[SevenNet-l3i5 (machine-learned potential)] tetragonal KRb2TeF (space group P4/mmm): atomic volume = 33.4 Å³/atom
[r2SCAN] trigonal CsLiZnF6 (space group P312), strained +1.5% in shear between [11-20] and [1-100]: electronic DOS in a window of about ±0.2 eV centered on the Fermi energy = 1.113 states/eV per atom, energy difference ΔE with respect to the unstrained lattice = 0.083 meV atom⁻¹, shear stress σ_s = 0.118 GPa
[r2SCAN+D3(BJ)] trigonal Sn2SSeTe2 (space group P3m1), biaxially strained by +1% in the (0001) plane: atomic volume = 28.2 Å³/atom
[PET-OMAD-S (machine-learned potential)] tetragonal MgPb2S2Se (space group I4/mmm): bulk modulus B_0 = 52 GPa